Computed values

[r2SCAN meta-GGA] intermetallic Sc3Ni8Ga4 (space group Fm-3m, No. 225): ε′(633 nm) = -7.1, imaginary part of the dielectric function at 633 nm = 17
[r2SCAN meta-GGA] intermetallic CuAgAuZn (space group I-4m2, No. 119): ε′(633 nm) = -17, imaginary part of the dielectric function at 633 nm = 2.1
[r2SCAN meta-GGA] Mg2Ag3Ge (magnesium silver germanide) (space group P63/mmc, No. 194): ε′(633 nm) = -13, imaginary part of the dielectric function at 633 nm = 27
[r2SCAN meta-GGA] intermetallic Cu5ZnGa2 (space group I4/mmm, No. 139): ε′(633 nm) = -9.4, imaginary part of the dielectric function at 633 nm = 18
[r2SCAN meta-GGA] intermetallic BaAu6Sn4 (space group P-6, No. 174): ε′(633 nm) = -12, imaginary part of the dielectric function at 633 nm = 19
[r2SCAN meta-GGA] Ca2Ir2P (calcium iridium phosphide) (space group C2/c, No. 15): ε′(633 nm) = 3.3, imaginary part of the dielectric function at 633 nm = 13
[r2SCAN meta-GGA] Y4CuSe3 (space group I4/mmm): ε′(633 nm) = 0.53, imaginary part of the dielectric function at 633 nm = 8.8
[r2SCAN meta-GGA] SrNi6As2 (space group P4/mmm): ε′(633 nm) = -7.9, imaginary part of the dielectric function at 633 nm = 15
[r2SCAN meta-GGA] Zr2Al4C5 (zirconium aluminum carbide) (space group R-3m, No. 166): ε′(633 nm) = 4.6, imaginary part of the dielectric function at 633 nm = 15
[r2SCAN meta-GGA] intermetallic SrLa3Zn4 (space group P4/mmm, No. 123): ε′(633 nm) = -4.8, imaginary part of the dielectric function at 633 nm = 19
[r2SCAN meta-GGA] Nb6VSn (space group Pm-3): ε′(633 nm) = -6.8, imaginary part of the dielectric function at 633 nm = 29
[r2SCAN meta-GGA] BaGa2Si2 (barium gallium silicide) (space group Pnma, No. 62): ε′(633 nm) = 26, imaginary part of the dielectric function at 633 nm = 20
[r2SCAN meta-GGA] AgGa2 (space group P4/mmm): ε′(633 nm) = -12, imaginary part of the dielectric function at 633 nm = 25
[r²SCAN+rVV10] LiZr3Se6 (lithium zirconium selenide) (space group P-3m1, No. 164): ε′(633 nm) = 15, imaginary part of the dielectric function at 633 nm = 10
[r2SCAN meta-GGA] intermetallic SrPd2AlSn (space group P4/nmm, No. 129): ε′(633 nm) = -8.8, imaginary part of the dielectric function at 633 nm = 7.6
[r2SCAN meta-GGA] La2Ag3Au2 (space group C2/m): ε′(633 nm) = -4.5, imaginary part of the dielectric function at 633 nm = 14
[r2SCAN meta-GGA] Ti4C2Se (space group Cmcm, No. 63): ε′(633 nm) = 0.70, imaginary part of the dielectric function at 633 nm = 17
[r2SCAN meta-GGA] Ta3PdN (space group Cmcm): ε′(633 nm) = 3.3, imaginary part of the dielectric function at 633 nm = 25
[r2SCAN meta-GGA] intermetallic SrCuIn (space group C2/m, No. 12): ε′(633 nm) = -8.8, imaginary part of the dielectric function at 633 nm = 11
[r2SCAN meta-GGA] Sc4BiPTe2 (space group P2/m, No. 10): ε′(633 nm) = 5.7, imaginary part of the dielectric function at 633 nm = 10
[r2SCAN meta-GGA] intermetallic CrMnIrAl (space group F-43m, No. 216): ε′(633 nm) = 8.6, imaginary part of the dielectric function at 633 nm = 25
[r2SCAN meta-GGA] Y6GaP2S3 (space group C2/m, No. 12): ε′(633 nm) = 1.2, imaginary part of the dielectric function at 633 nm = 6.8
[r2SCAN meta-GGA] intermetallic LaZn9Ga3 (space group C2/m, No. 12): ε′(633 nm) = -24, imaginary part of the dielectric function at 633 nm = 38
[r2SCAN meta-GGA] Rh4Ge3As (space group Pm, No. 6): ε′(633 nm) = 14, imaginary part of the dielectric function at 633 nm = 21